Calculated properties

1. the reaction IrI3* → IrI2* + I* on Si-terminated IrSi(011) (axes b < a < c): harmonic transition-state theory on r²SCAN+rVV10//rev-vdW-DF2 (remark: the same calculation in rev-vdW-DF2 missed its lab check on barriers) 200 °C forward rate constant, log10(k/s⁻¹) 8.5, 300 °C forward rate constant, log10(k/s⁻¹) 9.1, 400 °C forward rate constant, log10(k/s⁻¹) 9.6, log₁₀(k_−1/s⁻¹), reverse step, per site with θ = 1 for each reacting adsorbate, T = 300 °C 5.0
2. conversion of adsorbed CH3NC(CH3)NCH2 and adsorbed oxygen into adsorbed CH3NC(CH3)NCH and adsorbed OH on Ru(0001): harmonic transition-state theory on rev-vdW-DF2 (remark: this method missed its lab check on barriers) log10 of the forward rate constant in s⁻¹ at 200 °C, per site at unit coverages -1.3, log10 of the forward rate constant in s⁻¹ at 300 °C, per site at unit coverages 1.3, log10 of the forward rate constant in s⁻¹ at 400 °C, per site at unit coverages 3.1, log₁₀(k_−1/s⁻¹), reverse step, per site with θ = 1 for each reacting adsorbate, T = 300 °C 5.2
3. the reaction CH2NH* → CHNH* + H* on Si-terminated C54-TiSi2(111): harmonic transition-state theory on r²SCAN+rVV10//rev-vdW-DF2 (remark: the same calculation in rev-vdW-DF2 missed its lab check on barriers) 200 °C forward rate constant, log10(k/s⁻¹) 4.7, 300 °C forward rate constant, log10(k/s⁻¹) 6.1, 400 °C forward rate constant, log10(k/s⁻¹) 7.1, log₁₀(k_−1/s⁻¹), reverse step, per site with θ = 1 for each reacting adsorbate, T = 300 °C 6.7, log10 of the reactive sticking coefficient at 300 °C 0.0
4. SiH2I2* dissociation to SiHI2* + H* at the (111) surface of molybdenum: harmonic transition-state theory on r²SCAN+rVV10//rev-vdW-DF2 (remark: the same calculation in rev-vdW-DF2 missed its lab check on barriers; the path may rise further; it probably has a faster way to split; only an estimate, as no saddle converged) 200 °C forward rate constant, log10(k/s⁻¹) 6.5, 300 °C forward rate constant, log10(k/s⁻¹) 7.6, 400 °C forward rate constant, log10(k/s⁻¹) 8.3, log₁₀(k_−1/s⁻¹), reverse step, per site with θ = 1 for each reacting adsorbate, T = 300 °C -14.5, log10 of the reactive sticking coefficient at 300 °C 0.0
5. MoNCl4* dissociation to MoNCl3* and Cl* on the Mo/N termination of β-Mo2N(001): harmonic transition-state theory on r²SCAN+rVV10//rev-vdW-DF2 (remark: the same calculation in rev-vdW-DF2 missed its lab check on barriers) 200 °C forward rate constant, log10(k/s⁻¹) 4.6, 300 °C forward rate constant, log10(k/s⁻¹) 6.0, 400 °C forward rate constant, log10(k/s⁻¹) 6.9, log₁₀(k_−1/s⁻¹), reverse step, per site with θ = 1 for each reacting adsorbate, T = 300 °C -4.6
6. the reaction (CH3)2NNH2* → CH3N(CH2)NH2* + H* on Cu(111): harmonic transition-state theory on RPBE//rev-vdW-DF2 (remark: the reactant is unbound in this method, so this means little) 200 °C forward rate constant, log10(k/s⁻¹) 2.5, 300 °C forward rate constant, log10(k/s⁻¹) 4.4, 400 °C forward rate constant, log10(k/s⁻¹) 5.7
7. cleavage of iodine from surface-bound SiHI2, with SiHI and I both staying adsorbed, on NbSi2(10-12) terminated by silicon: harmonic transition-state theory on RPBE//rev-vdW-DF2 (remark: no saddle, as the path falls straight to the products) 200 °C forward rate constant, log10(k/s⁻¹) 12.3, 300 °C forward rate constant, log10(k/s⁻¹) 12.3, 400 °C forward rate constant, log10(k/s⁻¹) 12.2, log₁₀(k_−1/s⁻¹), reverse step, per site with θ = 1 for each reacting adsorbate, T = 300 °C 5.5
8. transfer of a single iodine atom from adsorbed Al(CH3CH(CH2)CH3)I2 to the aluminum-terminated Al3Ta(110) surface leaving adsorbed Al(CH3CH(CH2)CH3)I: harmonic transition-state theory on RPBE//rev-vdW-DF2 200 °C forward rate constant, log10(k/s⁻¹) 11.3, 300 °C forward rate constant, log10(k/s⁻¹) 11.6, 400 °C forward rate constant, log10(k/s⁻¹) 11.7, log₁₀(k_−1/s⁻¹), reverse step, per site with θ = 1 for each reacting adsorbate, T = 300 °C 11.1, log10 of the reactive sticking coefficient at 300 °C 0.0
9. the reaction Co(CO)* → Co* + CO* on Co/Si-terminated CoSi(100): harmonic transition-state theory on RPBE//rev-vdW-DF2 (remark: no saddle, as the path falls straight to the products) 200 °C forward rate constant, log10(k/s⁻¹) 7.2, 300 °C forward rate constant, log10(k/s⁻¹) 8.1, 400 °C forward rate constant, log10(k/s⁻¹) 8.7, log₁₀(k_−1/s⁻¹), reverse step, per site with θ = 1 for each reacting adsorbate, T = 300 °C 8.0
10. dissociation of adsorbed cyclo[CCCH2CHCHCCHCH] into cyclo[CCCHCHCCHCHCH]* and H* on Rh(111): harmonic transition-state theory on rev-vdW-DF2 (remark: this method missed its lab check on barriers) 200 °C forward rate constant, log10(k/s⁻¹) 7.0, 300 °C forward rate constant, log10(k/s⁻¹) 8.1, 400 °C forward rate constant, log10(k/s⁻¹) 8.8, log₁₀(k_−1/s⁻¹), reverse step, per site with θ = 1 for each reacting adsorbate, T = 300 °C 4.1
11. splitting of SiH3SiHSiH3* into SiH3SiH* and SiH3* on the tetragonal WSi2(112) surface with silicon as the outermost layer: harmonic transition-state theory on r²SCAN+rVV10//rev-vdW-DF2 (remark: the same calculation in rev-vdW-DF2 missed its lab check on barriers; no saddle, as the path falls straight to the products) 200 °C forward rate constant, log10(k/s⁻¹) 7.9, 300 °C forward rate constant, log10(k/s⁻¹) 8.6, 400 °C forward rate constant, log10(k/s⁻¹) 9.1, log₁₀(k_−1/s⁻¹), reverse step, per site with θ = 1 for each reacting adsorbate, T = 300 °C 2.8
12. CNH(ads) → CN(ads) + H(ads) on Si-terminated tetragonal MoSi2(112): harmonic transition-state theory on optB88-vdW//rev-vdW-DF2 (remark: the same calculation in rev-vdW-DF2 missed its lab check on barriers) 200 °C forward rate constant, log10(k/s⁻¹) 4.0, 300 °C forward rate constant, log10(k/s⁻¹) 5.9, 400 °C forward rate constant, log10(k/s⁻¹) 7.2, log₁₀(k_−1/s⁻¹), reverse step, per site with θ = 1 for each reacting adsorbate, T = 300 °C 0.4